compound; space group; case; theory; D(E) averaged from about 0.4 eV below to about 0.4 eV above E_F [states/eV per atom]; DOS spin polarization near E_F [%]; M_tot per cell [μ_B]; highest spin magnetic moment among all atomic sites [μ_B]
Al5Cu3NiCo; P4mm; Cd substitutional on Al (site 5 of 5), site fraction 1/20; DFT-PBEsol; 0.286; -5.38; 2.034; 0.555